Calculated properties

A15 CoV<sub>3</sub> (DFT-r2SCAN optimised crystal structure) was studied in LAK, where its mean Fermi velocity v<sub>F</sub> equals 3.67 ×10⁵ m/s.
The reaction NH3(g) → NH2* + H* (dissociative adsorption; NH2 goes to the Al atom and H to the N atom) at two bonded surface atoms (bare Al and bare N) on adsorbate-free GaN(10-10) (lateral cell area of 1.32 nm²) was studied in HSE06-D3(BJ)//r2SCAN+rVV10 (remark: r2SCAN+rVV10 missed its lab check on barriers), where its energy barrier measured from the adsorbed state equals 0.80 eV and its relative energy of the transition state (zero = separated reactants) equals -1.19 eV.
Within ωB97M-V//r2SCAN+rVV10, the reaction O-SiMe3* + AlMe3 → O-AlMe2* + SiMe4 (inhibitor's displacement; following O-H* + SiMe3(NMe2) → O-SiMe3* + HNMe2; the grafted Si is bonded to one O of the surface) on hydroxylated α-Al2O3(0001), with 15.3 bridging OH per nm² (1.37 nm² cell) (remark: not checked against measurements) is found to have an adsorption energy before reaction (negative if bound) of -0.67 eV and an energy of the separated products relative to the separated reactants, at the best site found of -1.30 eV.
the intermediate in the aqueous cleavage of the Si-C bond of Si(CH2SiH3)F2-CH2SiH3 (a cluster model of SiC or SiCO) by F⁻ (3 further explicit waters, etchant at 1 mol/L, associative path; at this point: adduct) was studied in B3LYP-D4/C-PCM, where its d(Si–C) for the bond to the leaving group equals 1.875 Å.
The reaction NH3(g) → N(surface) + 3/2 H2(g) on N-adsorbed Cu(100) (θ = 3.9 N/nm², initially adsorbate-free surface) (A = 1.01 nm² per surface cell) was studied in RPBE//r2SCAN+rVV10 (remark: r2SCAN+rVV10 missed its lab check), where its mean reaction energy between zero coverage and this coverage equals 1.65 eV.
the gas-phase dissociative electron attachment e⁻ + n-C3F7I → C2F5⁻ + CF2I (parent molecule: heptafluoro-1-iodopropane) was studied in r2SCAN-D4//ωB97X-D3(BJ) (remark: not checked against measurements), where its thermodynamic threshold energy at 0 K equals 1.69 eV.
One impact of a neutral 50 eV Ar atom on clean Si(100)-p(2×2) with buckled dimers (incident along the normal, aimed at a point 0.1 Å from the middle of the widest gap between the top atoms, on a line that passes 2.00 Å from Si 1.4 Å below the top and 0.10 Å from Si 2.7 Å below the top, slab at 0 K, depths below the host's highest atom, negative above it) was studied in r2SCAN molecular dynamics (remark: the slab is thin for this impact; one trajectory, not a mean), where its depth z of the projectile 0.8 fs into the simulation equals -2.17 Å, its depth z of the projectile 5 fs into the simulation equals -1.52 Å, its depth z of the projectile 9.2 fs into the simulation equals -0.87 Å, its depth z of the projectile 13.4 fs into the simulation equals -0.22 Å, its depth z of the projectile 17.7 fs into the simulation equals 0.43 Å and its depth z of the projectile 22.3 fs into the simulation equals 1.07 Å.
Within r2SCAN on HSE06 geometries, C on N's site next to a vacancy of Al in wurtzite AlN (space group P63mc) (charge -1, spin 1/2, about Cs symmetry, nucleus: Al with 4 N at 1.87 to 1.89 Å, 1.87 Å from the atom with the most spin, mean of 2 alike) (remark: this charge is never the stable one; the isotropic part lacks core polarization) is found to have an isotropic component of the aluminum-27 hyperfine interaction of -28.5 MHz and a b(²⁷Al) = (A<sub>∥</sub> − A<sub>iso</sub>)/2 of 0.99 MHz.
Within r2SCAN+rVV10//rev-vdW-DF2, the reaction MoF<sub>5</sub>(gas) + 13/4 SiH<sub>3</sub>N(CH<sub>3</sub>)<sub>2</sub>(gas) ⟶ MoSi<sub>2</sub>(solid) + 5/4 SiF<sub>4</sub>(gas) + 13/4 CH<sub>3</sub>NCH<sub>2</sub>(gas) + 13/2 H<sub>2</sub>(gas) (remark: this method missed its lab check, putting depositions too far uphill) is found to have an E<sub>elec</sub>(products) − E<sub>elec</sub>(reactants) of -2.59 eV, a free energy of reaction, ΔG<sub>r</sub>, at 200 °C and a partial pressure of 1 bar for each gas of -6.86 eV, a free energy of reaction, ΔG<sub>r</sub>, at 300 °C and a partial pressure of 1 bar for each gas of -7.60 eV and a free energy of reaction, ΔG<sub>r</sub>, at 400 °C and a partial pressure of 1 bar for each gas of -8.34 eV.
The reaction OMe* + BuSH → SBu* + MeOH (BuSH = butanethiol) on α-cristobalite SiO<sub>2</sub>(101) slab terminated with OCH<sub>3</sub> at 4.9 groups/nm² (lateral cell area 1.63 nm², under 10 Pa of gas) was studied in transition-state theory on r2SCAN+rVV10 (remark: not checked against measurements), where its activation energy from the local Arrhenius slope for gaseous product desorption at 250 °C equals 0.32 eV, its log10 of the pre-exponential factor for product desorption in s⁻¹ at 250 °C equals 15.6 and its decadic logarithm of the rate constant for release of the gaseous product from the surface in s⁻¹ at 250 °C equals 12.6.
rutile TiO2 with 2 Ga for Ti and 1 O vacancy in 8 formula units (lowest arrangement found, (001) film at 0% biaxial strain, space group Cm, the ideal rutile cell's axes a ≤ b, single domain at 0 K and fixed strain) was studied in r2SCAN+rVV10 with PBEsol's Born charges and ε∞ (remark: this method missed its lab check; functionals disagree on whether it's polar; undoped rutile TiO2 comes out much too soft), where its smallest principal static dielectric constant ε<sub>s</sub>,min equals 53.0, its principal static dielectric constant ε<sub>2</sub> (ε<sub>1</sub> ≤ ε<sub>2</sub> ≤ ε<sub>3</sub>) equals 85.8 and its maximum static dielectric eigenvalue ε<sub>max</sub> equals 510.
an isolated slab with 8 metal-atom layers built from bulk P42/nmc ZrO<sub>2</sub> in the (112) orientation (indexed with a = 3.6 Å, b = 3.6 Å, c = 5.2 Å, clean slab biaxially strained by +1.5%) was studied in one-shot HSE06 on r2SCAN+rVV10 orbitals and geometries (remark: not checked against measurements; it may have no barrier to the lower form; only metastable), where its γ<sub>surf</sub> (mean of both faces, relative to the equally strained crystal) equals 1.5 J/m2 and its total energy minus that of the strain-free bulk P21/c structure equals 571.1 meV per cation.
A C atom (bonded to H and 2 C; one of 5 alike) of intact adsorbed aniline on hydroxylated m-HfO<sub>2</sub>(-111) slab with 2.3 singly coordinated and 2.3 bridge-bonded OH groups per nm² of surface (at a coverage of 0.76/nm²) was studied in PBEsol ΔSCF on r2SCAN+rVV10 geometries (remark: not checked against measurements), where its core-level C 1s binding-energy shift (relative to C bonded to H and 2 C in gaseous aniline, 1.39 and 1.40 Å from its heavy neighbours) equals -0.09 eV.
Within scalar-relativistic r2SCAN, the Cl + W system (two neutral atoms in free space) (for the lowest-energy unrestricted determinant found) is found to have a N<sub>α</sub> − N<sub>β</sub> at R = 1.3 Å of 1, a N<sub>α</sub> − N<sub>β</sub> at R = 1.4 Å of 1, a N<sub>α</sub> − N<sub>β</sub> at R = 1.5 Å of 3, a N<sub>α</sub> − N<sub>β</sub> at R = 1.6 Å of 3, a N<sub>α</sub> − N<sub>β</sub> at R = 1.8 Å of 5 and a N<sub>α</sub> − N<sub>β</sub> at R = 2 Å of 5.
Within RPBE//rev-vdW-DF2, an adlayer of atomic Ni on Ni-terminated δ-Ni2Si(100) (axes b < a < c) (lateral cell area: 1.05 nm²) (remark: not checked against measurements; lies above a mixture of thinner and denser layers in rev-vdW-DF2) is found to have an average formation energy per adsorbate at a coverage of 7.6 nm⁻², relative to bulk Ni of 0.17 eV, an average formation energy per adsorbate at a coverage of 11.5 nm⁻², relative to bulk Ni of 0.23 eV, an average formation energy per adsorbate at a coverage of 13.4 nm⁻², relative to bulk Ni of 0.22 eV and an average formation energy per adsorbate at a coverage of 17.2 nm⁻², relative to bulk Ni of 0.18 eV.
an isolated pair of neutral Ru and La atoms (lowest electronic state found, relative to the separate atoms) was studied in scalar-relativistic r2SCAN (remark: not checked against measurements), where its energy relative to the separated atoms at R = 0.8 Å equals 656.3 eV, its energy relative to the separated atoms at R = 0.9 Å equals 410.1 eV and its energy relative to the separated atoms at R = 1 Å equals 251.8 eV.
the Ta(CH<sub>3</sub>)<sub>3</sub>Cl + HCl abstraction channel of the gas-phase H + Ta(CH<sub>3</sub>)<sub>3</sub>Cl<sub>2</sub> reaction was studied in PW6B95-D3(BJ) on a saddle from the learned potential OrbMol-v2 (remark: not checked against measurements; DFT didn't confirm this saddle; strong spin-orbit coupling is left out), where its relative electronic energy of the doublet TS (separated reactants = 0) equals -10.5 kJ/mol.
A free-standing 1.84 nm thick (110) film of Al<sub>2</sub>Cu (space group I4/mcm) (17 atomic layers, Al termination on both faces, as-cut d<sub>12</sub> = 1.35 Å to the subsurface Al layer, ordered N overlayer on the top face, coverage 4.9 atoms nm⁻², T = 300 K, I ∥ [001]) was studied in RPBE on rescaled r2SCAN geometries (remark: not checked against measurements), where its ballistic conductance per unit width at E − E<sub>F</sub> = -0.2 eV equals 15.0 G₀/nm, its ballistic conductance per unit width at E − E<sub>F</sub> = -0.1 eV equals 15.5 G₀/nm, its ballistic conductance per unit width at E − E<sub>F</sub> = +0.1 eV equals 14.3 G₀/nm and its ballistic conductance per unit width at E − E<sub>F</sub> = +0.2 eV equals 14.2 G₀/nm.
CH on the (0001) surface of ruthenium precovered with 5.9 nitrogen atoms per nm² (lateral cell area: 1.02 nm²) was studied in rev-vdW-DF2, where its Bader net charge Q<sub>ads</sub> equals -0.40 e, its work function change upon adsorption, ΔΦ equals -0.15 eV and its wavenumber of the stiffest harmonic adsorbate mode equals 3017 cm^-1.
Within r2SCAN+rVV10//rev-vdW-DF2, CH<sub>3</sub>OH* dissociation to CH<sub>2</sub>OH* + H* on F/Ir(111) with 3.9 F atoms/nm² (lateral cell area: 1.03 nm²) (remark: the same calculation in rev-vdW-DF2 missed its lab check on clean surfaces' barriers; any barrier to entering the layer is left out) is found to have a transition-state energy referenced to the vapor-phase reactant of -1.07 eV.
Within RPBE, a regular Si-O bond near the interface of SiO2 on Si(001) (0.7 Å into the amorphous SiO2 from interface 1, total charge 0, reaction: among the atoms of Si-O + H2O, a step that breaks O-H and forms Si-O and O-H) (remark: one path at one site in one model; not checked against measurements) is found to have a FS energy referenced to the separated reactants, neutral site and gas-phase H<sub>2</sub>O of 1.51 eV.
Within r2SCAN+rVV10, a free-standing (111) slab of monoclinic (P21/c) Hf<sub>0.5</sub>Zr<sub>0.5</sub>O<sub>2</sub> with 5 cation layers (ordering: alternating Hf/Zr planes, biaxial strain: -1.5%, adsorbates: none) (remark: not checked against measurements) is found to have an effective coordination number CN_eff for cation plane 1, starting from the termination with the higher vacuum level of 5.6, an effective coordination number CN_eff for cation plane 2, starting from the termination with the higher vacuum level of 6.7, an effective coordination number CN_eff for cation plane 3, starting from the termination with the higher vacuum level of 6.7, an effective coordination number CN_eff for cation plane 4, starting from the termination with the higher vacuum level of 6.7 and an effective coordination number CN_eff for cation plane 5, starting from the termination with the higher vacuum level of 5.6.
A Ga atom (neighbours O at 1.78, 1.84 and 1.87 Å; nearest metal Zn at 2.71 Å; 1.93 Å from the defect) with the most spin in its sphere at an O vacancy holding two H (charge +1; as H2; the missing O was bonded to 2 Ga and 2 Zn; nearest metals Ga at 1.9 Å, Zn at 2.4 Å, Zn at 3.0 Å, Zn at 3.0 Å and Ga at 3.1 Å) in amorphous Ga-Zn mixed oxide with a molar Ga-to-Zn ratio of 1:1 was studied in HSE06 on r2SCAN geometries (remark: a learned potential made the glass; this form is never the stable one in HSE06), where its s-projected atomic spin population (PAW sphere) equals 0.073 electrons, its p-orbital spin population in the atom's PAW sphere equals 0.084 electrons and its atomic d spin population ρ<sub>d</sub> within the PAW radius equals 0.016 electrons.
Within r2SCAN+rVV10, wurtzite-structure ZnO with 4.17% of its cation sites occupied by Be (zero stress, one Zn<sub>46</sub>Be<sub>2</sub>O<sub>48</sub> special quasirandom structure (SQS), single-domain) (remark: not checked against measurements) is found to have a piezoelectric stress coefficient e<sub>33</sub> of 1.31 C/m², a piezoelectric stress coefficient e<sub>31</sub> of -0.66 C/m², a piezoelectric stress coefficient e<sub>15</sub> of -0.52 C/m² and an effective thin-film piezoelectric coefficient e<sub>31</sub>,f of -1.33 C/m².
Within DFT-r2SCAN, ZrO<sub>2</sub>:La (12.5 cat%) in the monoclinic P21/c phase with compensating V_O on 3.12% of sites (in-plane lattice fixed to the polar phase's (001) plane at -2% biaxial strain, most stable orientation of this phase, one Zr<sub>28</sub>La<sub>4</sub>O<sub>62</sub> special quasirandom structure) (remark: not checked against measurements) is found to have a shortest edge length of the pseudo-cubic unit cell of 5.047 Å, an intermediate pseudo-cubic cell parameter of 5.190 Å and a max(a<sub>pc</sub>, b<sub>pc</sub>, c<sub>pc</sub>) of 5.488 Å.
Within DFT-r2SCAN, a Ga atom (bonded to 5 O; to 4 O without the defect; 2.48 Å from the defect) at interstitial H (charge -1; as a hydroxyl; nearest metals Ga at 2.4 Å, Ga at 2.5 Å, Zn at 2.6 Å, Zn at 2.7 Å and In at 2.8 Å) in a-InGaZnO (In:Ga:Zn = 1:3:2) (remark: such values missed their lab check; a learned potential made the glass; metals trap two of the electrons, and in HSE06 such forms are almost never as stable as charge +1) is found to have a ⁷¹Ga QCC (C_Q) of 20.4 MHz and a quadrupole asymmetry parameter η of 0.07.
the aqueous Al(OH)<sub>2</sub>(H<sub>2</sub>O)-OAl(OH)<sub>2</sub>(H<sub>2</sub>O) + NH<sub>3</sub> reaction (Al–O cleavage, Al<sub>2</sub>O<sub>3</sub> cluster model) (3 added explicit waters, c(etchant) = 1 mol/L, via initial addition of the new group to the metal) was studied in ωB97M-V/SMD//B3LYP-D4 (remark: this method missed its lab check; the metal has fewer neighbors than in many solids, so may react far more easily than its film; the metal may hold too few waters; ωB97M-V's barriers on metals are below measured ones; forms with a further bridge, which can be much lower, were left out), where its gas-phase electronic component of the free-energy barrier at 25 °C equals 70.5 kJ/mol, its solvation part of ΔG<sub>act</sub> (continuum model, T = 25 °C) equals -23.1 kJ/mol, its zero-point energy contribution to the Gibbs free energy of activation at 25 °C equals -0.3 kJ/mol, its thermal enthalpy term ΔH‡_therm of the Gibbs energy of activation at 25 °C equals -2.9 kJ/mol and its entropic contribution (−TΔS‡) to the Gibbs free energy of activation at 25 °C equals 5.7 kJ/mol.
Within DFT-r2SCAN, an O atom (bonded to 3 In and 1 Zn; 3.16 Å from the defect) at interstitial H (charge -1; as a hydroxyl; nearest metals In at 2.6 Å, In at 2.7 Å, Zn at 2.8 Å, Ga at 2.8 Å and Zn at 3.2 Å) in a-InGaZnO (In:Ga:Zn = 2:1:1) (remark: such values missed their lab check; a learned potential made the glass; it may ionize in a larger cell; metals trap two of the electrons, and in HSE06 such forms are almost never as stable as charge +1) is found to have a ¹⁷O quadrupolar coupling constant C_Q of -1.24 MHz and a quadrupole asymmetry parameter η of 0.65.
the gas-phase reaction In(OSiMe3)3 → In(OSiMe3)2 + OSiMe3 was studied in PBE0-D3(BJ) (remark: not checked against measurements), where its bond-breaking enthalpy at 298 K equals 351.4 kJ/mol and its reaction entropy change at 298 K, 1 bar equals 207 J/(mol K).
The jump of one host Co atom into a neighboring Co vacancy in CoSi (space group P213) (2.7 Å jump with fractional vector 0.21, -0.29, 0.5) was studied in DFT-PBEsol (remark: not checked against measurements), where its energy barrier E<sub>b</sub> equals 3.28 eV.
the aqueous cleavage of the Si-O bond of Si(CH2NH2)(OH)2-OSiH3 (a cluster model of a low-k film or a silane's monolayer) by HF with H3O⁺ (microsolvated by 3 additional H2O, c(preassociated etchant) = 1 mol/L, associative path) was studied in LC-ωPBE-D3(BJ)/SMD//B3LYP-D4 (remark: this method missed its lab check), where its Gibbs free energy of association of the separated reactants into the reactant complex at 25 °C equals -63.6 kJ/mol, its free energy of the Si–F bond-forming transition state TS1 relative to the isolated reactants at 25 °C equals -41.4 kJ/mol, its Gibbs free energy of the first intermediate (adduct) relative to the separated reactants at 25 °C equals -56.5 kJ/mol, its Gibbs free energy of the second intermediate (adduct) relative to the separated reactants at 25 °C equals -53.1 kJ/mol, its Gibbs free energy of TS3 (Si-O bond cleavage) relative to the separated reactants at 25 °C equals -50.2 kJ/mol and its product-complex free energy at 25 °C, referenced to the free reactants equals -72.9 kJ/mol.
Within B3LYP-D4/C-PCM, the first intermediate in the aqueous cleavage of the Ge-H bond of Ge(SiH3)2(OH)-H (a cluster model of SiGe) by OH⁻ (3 further explicit waters, etchant at 1 mol/L, associative path; at this point: adduct) is found to have a d(Ge–H) for the bond to the leaving group of 1.539 Å.